{"compound": "Ru(0001), with a quarter layer of O in hcp hollows (2×2)", "system": "surface Ru atom (bonded to 9 Ru, and to O of the adsorbate; 1.2 Å below the adsorbate-free surface's top heavy atom; one of 3 alike) beside reacted MeSO3H (split into CH3O3S (on Ru) and H (on O)), coverage 0.99 per nm²", "method": "RPBE ΔSCF on r²SCAN+rVV10 geometries", "remark": "its lab check passed, but had no case like this; other products may be lower", "Ru 3d5/2 XPS peak position on a Fermi-referenced binding-energy scale calibrated with one measured line [eV]": 279.91, "ruthenium 3d5/2 core-electron binding energy shift (ΔCEBE) from the same level in the substrate [eV]": -0.08}